{"compound": "Sr3As14", "space_group": "P21/c", "method": "r²SCAN+rVV10 shifted to the HSE06 gap", "n at 589 nm along the indicatrix axis 20° from the crystallographic c axis": 4.25, "refractive index along the b axis at 589 nm": 4.36, "refractive index at 589 nm in a direction 54° from the a axis": 4.60}
{"compound": "C17H16ClNO", "space_group": "P21", "method": "r²SCAN+rVV10 shifted to the HSE06 gap", "refractive index at 589 nm in a direction 41° from the a axis": 1.70, "refractive index along the b axis at 589 nm": 1.76, "n at 589 nm along the indicatrix axis 36° from the crystallographic c axis": 2.07}
{"compound": "Ba3Fe2NpO9", "space_group": "P-3m1", "method": "r²SCAN+U shifted to the HSE06 gap", "refractive index for 589 nm light polarised normal to the c axis": 2.29, "index of refraction for c-polarized light (589 nm)": 2.28}
{"compound": "Ga2BaO4", "space_group": "Cc", "method": "r²SCAN shifted to the HSE06 gap", "refractive index along the b axis at 589 nm": 1.75, "refractive index at 589 nm in a direction 8° from the a axis": 1.76, "principal refractive index at 589 nm (axis nearly normal to the ab plane)": 1.79}
{"compound": "C30H30HgN4", "space_group": "P-1", "method": "r²SCAN+rVV10 shifted to the HSE06 gap", "n at 589 nm along the indicatrix axis 41° from the crystallographic c axis": 1.67, "refractive index at 589 nm in a direction 26° from the a axis": 1.94, "n at 589 nm along the indicatrix axis 50° from the crystallographic c axis": 2.69}
{"compound": "NpLiSbS4", "space_group": "Imma", "method": "r²SCAN+rVV10 shifted to the HSE06 gap", "refractive index n_a at 589 nm": 2.91, "refractive index along the b axis at 589 nm": 2.92, "index of refraction for c-polarized light (589 nm)": 2.93}
{"compound": "HgHfSe2", "space_group": "R3m", "method": "r²SCAN+rVV10 shifted to the HSE06 gap", "refractive index for 589 nm light polarised normal to the c axis": 4.52, "index of refraction for c-polarized light (589 nm)": 3.31}
{"compound": "KFeBP2O9H", "space_group": "P21/c", "method": "r²SCAN+U shifted to the HSE06 gap", "refractive index along the b axis at 589 nm": 1.64, "refractive index at 589 nm in a direction 6° from the a axis": 1.66, "principal refractive index at 589 nm (axis nearly normal to the ab plane)": 1.68}
{"compound": "NiK2Cl3F", "space_group": "Immm", "method": "r²SCAN+U shifted to the HSE06 gap", "refractive index n_a at 589 nm": 1.62, "refractive index along the b axis at 589 nm": 1.72, "index of refraction for c-polarized light (589 nm)": 1.70}
{"compound": "ZrAgCsS3", "space_group": "P21/m", "method": "r²SCAN+rVV10 shifted to the HSE06 gap", "refractive index at 589 nm in a direction 18° from the a axis": 2.48, "refractive index along the b axis at 589 nm": 2.79, "n at 589 nm along the indicatrix axis 41° from the crystallographic c axis": 2.85}
{"compound": "NbMnSr2O6", "space_group": "I4/mmm", "method": "r²SCAN+U shifted to the HSE06 gap", "refractive index for 589 nm light polarised normal to the c axis": 2.24, "index of refraction for c-polarized light (589 nm)": 2.09}
{"compound": "C19H12INO", "space_group": "P21", "method": "r²SCAN+rVV10 shifted to the HSE06 gap", "n at 589 nm along the indicatrix axis 34° from the crystallographic c axis": 2.03, "refractive index along the b axis at 589 nm": 2.06, "refractive index at 589 nm in a direction 25° from the a axis": 2.09}
{"compound": "BiLuO3", "space_group": "R3c", "method": "r²SCAN shifted to the HSE06 gap", "refractive index for 589 nm light polarised normal to the c axis": 2.29, "index of refraction for c-polarized light (589 nm)": 2.26}
{"compound": "RbPaPuO6", "space_group": "Imma", "method": "r²SCAN shifted to the HSE06 gap", "refractive index n_a at 589 nm": 2.23, "refractive index along the b axis at 589 nm": 2.07, "index of refraction for c-polarized light (589 nm)": 2.13}
{"compound": "KCaMoF6", "space_group": "P-31c", "method": "r²SCAN+U shifted to the HSE06 gap", "refractive index for 589 nm light polarised normal to the c axis": 1.48, "index of refraction for c-polarized light (589 nm)": 1.45}
{"compound": "Zn2LiK3F8", "space_group": "P-3m1", "method": "r²SCAN shifted to the HSE06 gap", "refractive index for 589 nm light polarised normal to the c axis": 1.41, "index of refraction for c-polarized light (589 nm)": 1.44}
{"compound": "Cr2DyNdO8", "space_group": "F222", "method": "r²SCAN+U shifted to the HSE06 gap", "refractive index n_a at 589 nm": 2.60, "refractive index along the b axis at 589 nm": 2.39, "index of refraction for c-polarized light (589 nm)": 2.42}
{"compound": "Li3Mn2Cl7", "space_group": "Cmc21", "method": "r²SCAN+U shifted to the HSE06 gap", "refractive index n_a at 589 nm": 1.78, "refractive index along the b axis at 589 nm": 1.79, "index of refraction for c-polarized light (589 nm)": 1.79}
{"compound": "ZnFr2Ge", "space_group": "Cmcm", "method": "r²SCAN shifted to the HSE06 gap", "refractive index n_a at 589 nm": 3.17, "refractive index along the b axis at 589 nm": 3.98, "index of refraction for c-polarized light (589 nm)": 3.88}
{"compound": "Cs2GeBr2Cl4", "space_group": "I4/mmm", "method": "r²SCAN+rVV10 shifted to the HSE06 gap", "refractive index for 589 nm light polarised normal to the c axis": 1.84, "index of refraction for c-polarized light (589 nm)": 1.91}
{"compound": "PtS2", "space_group": "R-3m", "method": "r²SCAN+rVV10 shifted to the HSE06 gap", "refractive index for 589 nm light polarised normal to the c axis": 4.37, "index of refraction for c-polarized light (589 nm)": 3.88}
{"compound": "U2CeO7", "space_group": "C2/m", "method": "r²SCAN+U shifted to the HSE06 gap", "refractive index at 589 nm in a direction 32° from the a axis": 2.71, "RI at 589 nm (vibration direction 32° from b)": 2.74, "principal refractive index at 589 nm (axis nearly normal to the ab plane)": 3.37}
{"compound": "C19H16N4O", "space_group": "Cc", "method": "r²SCAN+rVV10 shifted to the HSE06 gap", "n at 589 nm along the indicatrix axis 26° from the crystallographic c axis": 1.74, "refractive index along the b axis at 589 nm": 1.98, "refractive index at 589 nm in a direction 37° from the a axis": 2.06}
{"compound": "MnCoLa2O6", "space_group": "C2/m", "method": "r²SCAN+U shifted to the HSE06 gap", "n(589 nm) for E ⊥ bc": 2.60, "refractive index along the b axis at 589 nm": 2.65, "index of refraction for c-polarized light (589 nm)": 2.69}
{"compound": "Bi3AsS6", "space_group": "Cmc21", "method": "r²SCAN+rVV10 shifted to the HSE06 gap", "refractive index n_a at 589 nm": 4.05, "refractive index along the b axis at 589 nm": 4.48, "index of refraction for c-polarized light (589 nm)": 4.81}
{"compound": "KYbP2O7·2H2O", "space_group": "P21/c", "method": "r²SCAN shifted to the HSE06 gap", "refractive index at 589 nm in a direction 34° from the a axis": 1.51, "n at 589 nm along the indicatrix axis 31° from the crystallographic c axis": 1.52, "refractive index along the b axis at 589 nm": 1.52}
{"compound": "CuCaSrO2Br2", "space_group": "I4mm", "method": "r²SCAN+rVV10 shifted to the HSE06 gap", "refractive index for 589 nm light polarised normal to the c axis": 2.19, "index of refraction for c-polarized light (589 nm)": 1.87}
{"compound": "Sb2O5", "space_group": "Cmcm", "method": "r²SCAN shifted to the HSE06 gap", "refractive index n_a at 589 nm": 1.90, "refractive index along the b axis at 589 nm": 1.98, "index of refraction for c-polarized light (589 nm)": 2.04, "experiment": "Sb2O5 (C2/c): refractive index 2 (at 589 nm); Sb2O5 (phase not stated): refractive index 2 (mean index)"}
{"compound": "C7H11NNiO8", "space_group": "P-1", "method": "r²SCAN+U+rVV10 shifted to the HSE06 gap", "n at 589 nm along the indicatrix axis 45° from the crystallographic c axis": 1.48, "RI at 589 nm (vibration direction 39° from b)": 1.82, "refractive index at 589 nm in a direction 38° from the a axis": 1.84}
{"compound": "HgAu2Cs2", "space_group": "C2/c", "method": "r²SCAN shifted to the HSE06 gap", "refractive index at 589 nm nearly parallel to a*": 2.83, "refractive index along the b axis at 589 nm": 2.52, "n at 589 nm along the indicatrix axis 9° from the crystallographic c axis": 3.59}
{"compound": "SnMgBi2O6", "space_group": "R3", "method": "r²SCAN shifted to the HSE06 gap", "refractive index for 589 nm light polarised normal to the c axis": 2.32, "index of refraction for c-polarized light (589 nm)": 2.27}
{"compound": "Al2Ca5Si3O14", "space_group": "C2/c", "method": "r²SCAN shifted to the HSE06 gap", "refractive index along the b axis at 589 nm": 1.78, "n(589 nm) for E ⊥ bc": 1.78, "index of refraction for c-polarized light (589 nm)": 1.80}